## a-InGaZnO₄ (cooling rate 270 K/ps), O atom (bonded to 1 Ga and 2 Zn at 1.78 to 1.92 Å), melt-quench model no. 1, without defects
LAK on r2SCAN geometries results
remark: such values missed their lab check; a learned potential made the glass
quadrupole coupling C_Q of ¹⁷O: -4.66 MHz

## Ga₂O₃ with an amorphous structure, O atom (bonded to 3 Ga; 2.72 Å from the defect) at an O vacancy (charge +2; the missing O was bonded to 4 Ga; nearest metals Ga at 2.1 Å, Ga at 2.2 Å, Ga at 2.3 Å, Ga at 2.4 Å and Ga at 3.3 Å)
r2SCAN results
remark: such values missed their lab check; a learned potential made the glass; the sign means little, as η is near 1
quadrupole coupling C_Q of ¹⁷O: -4.02 MHz
field-gradient asymmetry η: 0.93

## amorphous Ga-Zn oxide (Ga:Zn = 2:1), O atom (bonded to 2 Ga and 1 Zn at 1.84 to 1.98 Å), defect-free, quenched sample 2
r2SCAN results
remark: such values missed their lab check; a learned potential made the glass
quadrupole coupling C_Q of ¹⁷O: 5.91 MHz
field-gradient asymmetry η: 0.60

## a-GaZnO (Ga:Zn = 1:1), O atom (bonded to 2 Ga and 1 Zn; 3.00 Å from the defect) at an O vacancy holding one H (charge +1; as H on metal; the missing O was bonded to 2 Ga and 2 Zn; nearest metals Zn at 1.8 Å, Zn at 2.0 Å, Ga at 2.5 Å, Zn at 3.0 Å and Ga at 3.0 Å)
HSE06 on r2SCAN geometries results
remark: such values missed their lab check; a learned potential made the glass
quadrupole coupling C_Q of ¹⁷O: 4.71 MHz

## amorphous In-Ga-Zn-O (In:Ga:Zn = 4:2:3), O atom (bonded to 2 In and 1 Zn at 1.93 to 2.13 Å), melt-quench model no. 4, without defects
r2SCAN results
remark: such values missed their lab check; a learned potential made the glass
quadrupole coupling C_Q of ¹⁷O: 4.49 MHz
field-gradient asymmetry η: 0.41

## amorphous In-Ga-Zn oxide (In:Ga:Zn = 1:3:6), O atom (bonded to 1 In and 2 Ga at 1.84 to 2.09 Å), defect-free, quenched sample 2
r2SCAN with semicore states results
remark: such values missed their lab check; a learned potential made the glass
quadrupole coupling C_Q of ¹⁷O: 5.00 MHz

## amorphous In-Ga-Zn-O (In:Ga:Zn = 2:1:3), O atom (bonded to 1 In and 3 Zn; 3.59 Å from the defect) at an O vacancy (charge 0; the missing O was bonded to 2 In, 1 Ga and 1 Zn; nearest metals In at 1.9 Å, In at 2.2 Å, Ga at 2.4 Å, Zn at 3.0 Å and Zn at 3.4 Å)
HSE06 on r2SCAN geometries results
remark: such values missed their lab check; a learned potential made the glass; includes a lasting rearrangement of the glass
quadrupole coupling C_Q of ¹⁷O: -1.83 MHz

## amorphous In-Ga-Zn-O (In:Ga:Zn = 10:1:1), O atom (bonded to 2 In and 1 Ga; 1.96 Å from the defect) at interstitial H (charge -1; as a hydroxyl; nearest metals In at 2.6 Å, Ga at 2.7 Å, In at 2.7 Å, In at 3.1 Å and Zn at 3.2 Å)
HSE06 on r2SCAN geometries results
remark: such values missed their lab check; a learned potential made the glass; metals trap two of the electrons, and in HSE06 such forms are almost never as stable as charge +1; includes a lasting rearrangement of the glass
quadrupole coupling C_Q of ¹⁷O: 3.69 MHz

## amorphous In-Ga-Zn oxide (In:Ga:Zn = 3:2:1), O atom (neighbours Zn at 2.06 Å (which has 5 O), In at 2.15 Å (5 O), In at 2.16 Å (6 O), In at 2.24 Å (6 O); 2.68 Å from the defect) at interstitial H (charge -1; as H on metal; nearest metals In at 1.9 Å, In at 1.9 Å, Zn at 2.7 Å, In at 3.2 Å and In at 3.3 Å)
r2SCAN results
remark: such values missed their lab check; a learned potential made the glass; usually not the lowest form at this charge
quadrupole coupling C_Q of ¹⁷O: 1.99 MHz
field-gradient asymmetry η: 0.68

## a-InZnO (In:Zn = 1:1), O atom (bonded to 3 In and 1 Zn; 3.32 Å from the defect) at an O vacancy holding one H (charge -1; as H on metal; the missing O was bonded to 2 In and 1 Zn; nearest metals In at 1.9 Å, Zn at 2.1 Å, In at 2.2 Å, In at 3.2 Å and Zn at 3.6 Å)
LAK on r2SCAN geometries results
remark: such values missed their lab check; a learned potential made the glass; the structure isn't a minimum in HSE06; it may ionize in a larger cell; metals trap two of the electrons, and in HSE06 such forms are almost never as stable as charge +1
quadrupole coupling C_Q of ¹⁷O: -2.65 MHz

## amorphous In-Ga-Zn-O (In:Ga:Zn = 1:4:1), O atom (bonded to 1 In and 2 Ga; to 1 In and 3 Ga without the defect; 3.14 Å from the defect) at interstitial H (charge -1; as a hydroxyl; nearest metals Ga at 2.4 Å, Ga at 2.5 Å, Ga at 2.9 Å, In at 3.1 Å and Ga at 3.3 Å)
LAK on r2SCAN geometries results
remark: such values missed their lab check; a learned potential made the glass; metals trap two of the electrons, and in HSE06 such forms are almost never as stable as charge +1; the sign means little, as η is near 1
quadrupole coupling C_Q of ¹⁷O: 3.87 MHz

## amorphous In-Ga-Zn oxide (In:Ga:Zn = 5:1:3), O atom (bonded to 2 Ga and 2 Zn; 3.51 Å from the defect) at an O vacancy holding one H (charge +1; as H on metal; the missing O was bonded to 1 Ga and 2 Zn; nearest metals Ga at 1.9 Å, Zn at 2.0 Å, Zn at 2.3 Å, In at 3.0 Å and Ga at 3.4 Å)
HSE06 on r2SCAN geometries results
remark: such values missed their lab check; a learned potential made the glass
quadrupole coupling C_Q of ¹⁷O: 3.28 MHz

## a-InZnO (In:Zn = 1:5), O atom (bonded to 1 In and 3 Zn; 3.91 Å from the defect) at interstitial H (charge +1; as a hydroxyl; nearest metals Zn at 2.4 Å, Zn at 2.4 Å, Zn at 2.4 Å, Zn at 2.5 Å and Zn at 2.5 Å)
LAK on r2SCAN geometries results
remark: such values missed their lab check; a learned potential made the glass
quadrupole coupling C_Q of ¹⁷O: 2.22 MHz

## amorphous In-Ga-Zn oxide (In:Ga:Zn = 2:1:1), O atom (neighbours Zn at 1.89 Å (which has 4 O), Zn at 1.96 Å (4 O), In at 2.09 Å (5 O), Zn at 2.19 Å (5 O); 2.5 Å from the defect) at an O vacancy (charge +2; the missing O was bonded to 3 In and 1 Zn; nearest metals In at 2.1 Å, In at 2.4 Å, Zn at 2.5 Å, In at 2.8 Å and Zn at 3.1 Å)
LAK on r2SCAN geometries results
remark: such values missed their lab check; a learned potential made the glass; includes a lasting rearrangement of the glass
quadrupole coupling C_Q of ¹⁷O: 2.61 MHz
field-gradient asymmetry η: 0.64

## amorphous In-Ga-Zn oxide (In:Ga:Zn = 1:1:4), O atom (bonded to 4 Zn; 2.91 Å from the defect) at an O vacancy holding one H (charge -1; as H on metal; the missing O was bonded to 2 Ga and 1 Zn; nearest metals Ga at 1.8 Å, Zn at 1.9 Å, Ga at 2.7 Å, Ga at 3.1 Å and Ga at 3.4 Å)
r2SCAN results
remark: such values missed their lab check; a learned potential made the glass; it may ionize in a larger cell; metals trap two of the electrons, and in HSE06 such forms are almost never as stable as charge +1
quadrupole coupling C_Q of ¹⁷O: -2.23 MHz
field-gradient asymmetry η: 0.39

## amorphous In-Ga-Zn-O (In:Ga:Zn = 3:1:1), O atom (bonded to 3 In; 1.69 Å from the defect) at interstitial H (charge +1; as a hydroxyl; nearest metals In at 2.6 Å, In at 2.6 Å, In at 2.8 Å, In at 2.9 Å and In at 3.1 Å)
HSE06 on r2SCAN geometries results
remark: such values missed their lab check; a learned potential made the glass
quadrupole coupling C_Q of ¹⁷O: 4.23 MHz

## amorphous In-Ga oxide (In:Ga = 1:1), O atom (bonded to 3 In; to 3 In and 1 Ga without the defect; 2.59 Å from the defect) at interstitial H (charge -1; as a hydroxyl; nearest metals Ga at 2.4 Å, Ga at 2.5 Å, In at 2.7 Å, In at 2.7 Å and Ga at 2.7 Å)
HSE06 on r2SCAN geometries results
remark: such values missed their lab check; a learned potential made the glass; metals trap two of the electrons, and in HSE06 such forms are almost never as stable as charge +1; includes a lasting rearrangement of the glass
quadrupole coupling C_Q of ¹⁷O: 4.01 MHz

## amorphous In-Ga-Zn-O (In:Ga:Zn = 1:3:2), O atom (of a hydroxyl; neighbours Ga at 1.95 Å (which has 3 O), In at 2.15 Å (6 O); H at 0.988 Å; 0.99 Å from the defect) at interstitial H (charge -1; as a hydroxyl; nearest metals Ga at 2.4 Å, In at 2.7 Å, In at 2.8 Å, Ga at 3.1 Å and Zn at 3.4 Å)
HSE06 on r2SCAN geometries results
remark: such values missed their lab check; a learned potential made the glass; metals trap two of the electrons, and in HSE06 such forms are almost never as stable as charge +1
quadrupole coupling C_Q of ¹⁷O: 5.94 MHz
field-gradient asymmetry η: 0.72

## amorphous In-Ga-Zn oxide (In:Ga:Zn = 1:2:1), O atom (bonded to 1 In and 3 Zn; 3.40 Å from the defect) at interstitial H (charge +1; as a hydroxyl; nearest metals Ga at 2.5 Å, Ga at 2.5 Å, In at 2.6 Å, Ga at 2.9 Å and Ga at 3.3 Å)
LAK on r2SCAN geometries results
remark: such values missed their lab check; a learned potential made the glass
quadrupole coupling C_Q of ¹⁷O: -2.48 MHz

## a-InGaO (In:Ga = 3:1), O atom (bonded to 2 In and 1 Ga; 2.27 Å from the defect) at an O vacancy (charge 0; the missing O was bonded to 3 In and 1 Ga; nearest metals Ga at 1.5 Å, In at 1.8 Å, In at 2.4 Å, In at 3.3 Å and Ga at 3.3 Å)
LAK on r2SCAN geometries results
remark: such values missed their lab check; a learned potential made the glass
quadrupole coupling C_Q of ¹⁷O: 5.43 MHz

## amorphous In-Ga-Zn-O (In:Ga:Zn = 1:1:2), O atom (bonded to 2 In and 1 Ga; 2.99 Å from the defect) at an O vacancy holding one H (charge +1; as H on metal; the missing O was bonded to 1 In, 1 Ga and 2 Zn; nearest metals Zn at 1.6 Å, In at 2.0 Å, Ga at 2.5 Å, Zn at 3.1 Å and Zn at 3.3 Å)
HSE06 on r2SCAN geometries results
remark: such values missed their lab check; a learned potential made the glass; includes a lasting rearrangement of the glass
quadrupole coupling C_Q of ¹⁷O: 5.19 MHz

## amorphous In-Ga-Zn-O (In:Ga:Zn = 3:1:2), O atom (bonded to 3 In and 1 Zn at 1.99 to 2.18 Å), melt-quench model no. 5, without defects
r2SCAN with semicore states results
remark: such values missed their lab check; a learned potential made the glass; the sign means little, as η is near 1
quadrupole coupling C_Q of ¹⁷O: 1.41 MHz

## a-GaZnO (Ga:Zn = 1:2), O atom (bonded to 4 Zn; 2.80 Å from the defect) at interstitial H (charge +1; as a hydroxyl; nearest metals Zn at 2.5 Å, Zn at 2.5 Å, Zn at 2.5 Å, Zn at 2.9 Å and Ga at 2.9 Å)
HSE06 on r2SCAN geometries results
remark: such values missed their lab check; a learned potential made the glass
quadrupole coupling C_Q of ¹⁷O: -2.52 MHz

## amorphous In-Ga-Zn-O (In:Ga:Zn = 2:2:1), O atom (bonded to 1 In and 2 Ga at 1.88 to 2.14 Å), melt-quench model no. 6, without defects
HSE06 on r2SCAN geometries results
remark: such values missed their lab check; a learned potential made the glass
quadrupole coupling C_Q of ¹⁷O: 6.46 MHz